Computed values

Within r2SCAN meta-GGA, the (102) surface of YZnAsO in P4/nmm is found to have a surface energy γ of 0.74 J/m^2.

S at an interstitial site in MgZr2N3 in No. 62 was studied in r2SCAN meta-GGA, where its total magnetic moment of the cell with one extra S atom relative to the pristine cell equals 0.00 Bohr magnetons.